DFT-r2SCAN gives Th3Ir2Ga2 (Immm) a volume per atom of 23.2 Å³/atom. DD-RSH-CAM gives AlPO4 (Cmcm) a calculated E_gap of 10.02 eV. Measurements on AlPO4 (phase not stated) find an optical gap of 8.1 eV. DFT-r2SCAN predicts that ZnMn2C (R-3m) has an elastic shear modulus of 83 GPa and a Young modulus of 207 GPa. r²SCAN+rVV10 gives SrC2 (C2/m) a ρ of 3.28 g/cm3 and a cohesive energy E_c of 5.93 eV atom⁻¹. Measurements on SrC2 (tetragonal, I4/mmm) find a density of 3.2 g/cm³. r²SCAN+rVV10 predicts that Mg4BAsSe4 (Cmc21) has a formation energy of -1.11 eV atom⁻¹. DFT-r2SCAN predicts that GaMnSi (I4/mmm) has a highest magnetic moment on any atom of 2.44 μB, a volume magnetization μ_0M of 0.62 T, an unsigned degree of spin polarisation at E_F of 45 % and an energy of the lowest non-ferromagnetic order relative to the ferromagnetic state of 26 meV per magnetic atom. DFT-r2SCAN gives Zr2W3B3 (P21/m) a formation energy of -0.54 eV atom⁻¹. diffusion Monte Carlo on cohesion (with LDA's fixed nodes) gives cristobalite-type BPO4 (I-4) a diffusion Monte Carlo cohesive energy of 5.95 eV atom⁻¹. DFT-r2SCAN predicts that TaFe2Ca2N5 (C2/m) has a net spin moment of 0.00 μ_B/atom. DFT-r2SCAN predicts that MgB3N3Se (P-3) has a net spin moment of 0.00 μ_B/atom. r²SCAN+rVV10 gives Sn3S5 (P21/m) a ρ of 4.49 g/cm3, a formation energy ΔE_cp relative to the most competing phases of 10 meV atom⁻¹ and a cohesive energy E_c of 3.73 eV atom⁻¹. DFT-r2SCAN predicts that Ga5Ti3Ba (P21/m) has a ρ of 5.79 g/cm3, a formation energy ΔE_cp relative to the most competing phases of 58 meV atom⁻¹, a cohesive energy E_c of 3.85 eV atom⁻¹ and a density of states at the Fermi level of 0.60 per eV per atom. DFT-HSE06 predicts that Tc3La2O9 (Imma) has a volume per atom of 12.9 Å³/atom. r²SCAN+rVV10 predicts that WRu2O7 (P21/c) has a ρ of 7.44 g/cm3, a formation energy ΔE_cp relative to the most competing phases of 61 meV atom⁻¹, a cohesive energy E_c of 5.79 eV atom⁻¹ and a density of states at the Fermi level of 0.26 per eV per atom. DFT-r2SCAN predicts that Sc2Be3C3 (P63/mmc) has an elastic shear modulus of 161 GPa and a Young modulus of 371 GPa. DFT-r2SCAN predicts that TaZr2N3 (P63/mmc) has an elastic shear modulus of 169.9 GPa and a Young modulus of 427 GPa. DFT-r2SCAN predicts that Co2Si3O8 (I212121) has an elastic shear modulus of 35 GPa and a Young modulus of 88 GPa. DFT-r2SCAN gives zincblende CuBr(110) an ionization energy of 5.17 eV. r²SCAN+rVV10 gives BiIrCo2 (P21/m) a formation energy of 0.26 eV atom⁻¹. DFT-r2SCAN predicts that IrN3O6 (R-3) has a volume per atom of 11.4 Å³/atom. r²SCAN+rVV10 gives Mg3Y2P4 (P3m1) a volume per atom of 20.8 Å³/atom. r²SCAN+U predicts that Co2VO5 (C2/m) has a volume per atom of 12.5 Å³/atom. r²SCAN+DMFT at 600 K with a fixed double counting gives Re3MnC (P63mc) (double counting: fixed, bands: r2scan, kelvin: 600) a magnetic-ion contribution to the states at the poorer edge of the DMFT gap (0 if there is no gap or a wide band sets it) of 0.00 %. r²SCAN+rVV10 gives Be2Zn2MgTe5 (P-4m2) a formation energy of -0.57 eV atom⁻¹.